Simulation summary

At the RPBE//rev-vdW-DF2 level, the CH₃Cl adsorbate on Ru(0001) (remark: the same calculation in rev-vdW-DF2 missed its lab check) shows an adsorption energy (negative if bound) of 0.01 eV and a formation energy (against CH4(g), HCl(g) and H2(g)) of 0.95 eV. At the RPA+rSE@PBEsol//r2SCAN+rVV10 level, HfCl₄ on CH₃-passivated amorphous SiO₂ with 4.1 Si-bound CH₃ groups per square nanometre (coverage 0.69 per nm², intact) (remark: not checked against measurements; one small patch, and a learned potential made the glass; at best metastable, as a reacted form is lower in r2SCAN+rVV10) shows an adsorption energy (negative if bound) of -0.97 eV. According to r2SCAN+rVV10, BuSH adsorbed on amorphous Si3N4 with 4.3 NH2 and 4.3 NH per nm² (coverage 0.86 per nm², intact) (remark: not checked against measurements; one small patch, and a learned potential made the glass; the surface is metastable, as it has a lower form) has an adsorption energy (negative if bound) of -0.77 eV. At the RPA+rSE@PBEsol//r2SCAN+rVV10 level, EtSH adsorbed on aminated monoclinic HfO2(001), with 3.8 bridging NH2 and 3.8 bridging OH per nm² (coverage 0.95 per nm², intact) (remark: not checked against measurements; the surface is metastable, as it has a lower form) shows an adsorption energy (negative if bound) of -0.72 eV.